tetragonal Ag3 Co3 Sb2 in P4mm; PBEsol; density of states within about 0.4 eV of the Fermi level 0.882 states/eV per atom; spin polarisation near the Fermi level -45.88 %; largest spin moment on one atom 1.597 μB
Mo3Sb7 in Im-3m; LDA (remark: doubtful); density of states within about 0.4 eV of the Fermi level 0.708 states/eV per atom
S2 Se2 Sn1 Ti1, free-standing 2D crystal; PBE; density of states within about 0.4 eV of the Fermi level 0.252 states/eV per atom
trigonal Mo1 N2 Ta1 in P3; PBE; density of states within about 0.4 eV of the Fermi level 0.510 states/eV per atom
TaW2Mo2N5 in P3m1, neutral Mo vacancy (site 2 of 2), 40-atom cell; r2SCAN+SOC; density of states within about 0.4 eV of the Fermi level 0.404 states/eV per atom
monoclinic Al1 In5 N2 Sb4 in Pm, point defect Ge$_{In}$ (site 3 of 5), 20% Ge substitution; r2SCAN; density of states within about 0.4 eV of the Fermi level 0.240 states/eV per atom
HfTi2NbN4 in Pmm2; PBE; density of states within about 0.4 eV of the Fermi level 0.420 states/eV per atom
NbMoN2 in Pmm2, C substituting for N (next to 2 Mo and 4 Nb), 25% C; LDA; density of states within about 0.4 eV of the Fermi level 0.247 states/eV per atom
fcc cobalt metal, point defect Pd$_{Co}$, on 1 of 27 sublattice sites; PBEsol; density of states within about 0.4 eV of the Fermi level 1.115 states/eV per atom; spin polarisation near the Fermi level -62.67 %; net spin moment of the cell 42.85 μB; largest spin moment on one atom 1.660 μB
monoclinic ordered WGe$_{0.5}$Si$_{1.5}$ in P2/m, point defect Ge$_{Si}^{×}$ (next to 1 Ge, 4 Si and 5 W), 24 atoms/cell; WC; density of states within about 0.4 eV of the Fermi level 0.163 states/eV per atom
orthorhombic O8 Ti3 V1 in Cmmm, point defect v$_{Ti}^{×}$ (site 1 of 2), 24 atoms/cell; r2SCAN (remark: doubtful); density of states within about 0.4 eV of the Fermi level 0.246 states/eV per atom; spin polarisation near the Fermi level -65.52 %
monoclinic C6 Nb3 Ta2 V1 in C2/m; PBE; density of states within about 0.4 eV of the Fermi level 0.384 states/eV per atom; energy of mixing from TaNbC2 and VNbC2 in the C2/m structure 5.509 meV/atom
α-ThSi2-type lanthanum disilicide in I4$_{1}$/amd; PBE; density of states within about 0.4 eV of the Fermi level 0.494 states/eV per atom
rhombohedral ordered In$_{1.5}$Ga$_{0.5}$Se$_{3}$ in R3; rVV10 (remark: doubtful); density of states within about 0.4 eV of the Fermi level 0.058 states/eV per atom
Ti2HfCN2 in P3m1, P substituting for N (next to 3 Hf and 3 Ti), 25% P; LDA+SOC; density of states within about 0.4 eV of the Fermi level 0.330 states/eV per atom
spinel nickel cobalt sulphide, point defect P$_{S}$, 12.5% P substitution; LDA; density of states within about 0.4 eV of the Fermi level 0.597 states/eV per atom
Hf2TiC3 in P-3m1, neutral O interstitial, 24-atom cell; r2SCAN; density of states within about 0.4 eV of the Fermi level 0.135 states/eV per atom
monoclinic Pt2 S1 Se1 Te2 in Pm; r2SCAN; density of states within about 0.4 eV of the Fermi level 0.301 states/eV per atom
trigonal Eu1 P2 Zn2 in P$\bar{3}$m1; r2SCAN (remark: doubtful); density of states within about 0.4 eV of the Fermi level 0.386 states/eV per atom; spin polarisation near the Fermi level 79.15 %
trigonal Al1 As1 Ga3 N3 in P3m1, point defect Al$_{Ga}^{×}$ (site 1 of 6), 48 atoms/cell; PBEsol; density of states within about 0.4 eV of the Fermi level 0.134 states/eV per atom
rhombohedral Ag1 Ni1 in R$\bar{3}$m, point defect Zn$_{Ag}$, on 1 of 16 sublattice sites; PBE (remark: doubtful); density of states within about 0.4 eV of the Fermi level 1.028 states/eV per atom; spin polarisation near the Fermi level -17.78 %; net spin moment of the cell 2.05 μB
trigonal C1 Hf1 W1 in P3m1, point defect F$_{C}$, on 1 of 9 sublattice sites; r2SCAN; density of states within about 0.4 eV of the Fermi level 0.410 states/eV per atom
rhombohedral Ca1 Cd1 Ge2 Li4 in R$\bar{3}$m; PBEsol; density of states within about 0.4 eV of the Fermi level 0.254 states/eV per atom
fluorite-type CoSi2 in Fm-3m, Al substituting for Co, 1 in 8; r2SCAN; density of states within about 0.4 eV of the Fermi level 0.233 states/eV per atom
HfTa2C3 in P2/m, Si substituting for C (site 2 of 4), 8.33% Si; r2SCAN; density of states within about 0.4 eV of the Fermi level 0.282 states/eV per atom
cubic titanium monohydride in Fm$\bar{3}$m, point defect W$_{Ti}$, on 1 of 16 sublattice sites; LDA; density of states within about 0.4 eV of the Fermi level 0.847 states/eV per atom
CoAu3 in Pm-3m, neutral Co vacancy, 32-atom cell; PBEsol; density of states within about 0.4 eV of the Fermi level 1.050 states/eV per atom; spin polarisation near the Fermi level -17.05 %; net spin moment of the cell 1.344 μB; largest spin moment on one atom 1.861 μB
rhombohedral C1 In2 Te1 in R3m, point defect Zn$_{In}$ (3-fold site), 12.5% Zn substitution; PBEsol+D3; density of states within about 0.4 eV of the Fermi level 0.181 states/eV per atom
orthorhombic Al4 Au1 Cu1 in Cccm; PBEsol; density of states within about 0.4 eV of the Fermi level 0.347 states/eV per atom
tetragonal Co3 Fe1 Ni3 Pt1 in P$\bar{4}$m2; PBEsol; density of states within about 0.4 eV of the Fermi level 1.083 states/eV per atom; spin polarisation near the Fermi level -55.41 %; largest spin moment on one atom 2.665 μB
rhombohedral Hf1 N5 Ti1 Zr3 in R3m, point defect C$_{N}$ (site 1 of 5), 6.67% C substitution; LDA; density of states within about 0.4 eV of the Fermi level 0.328 states/eV per atom
GeSiCSn in Pm, B substituting for C (next to 3 Si and 1 Sn), 16.7% B; revTPSS; density of states within about 0.4 eV of the Fermi level 0.096 states/eV per atom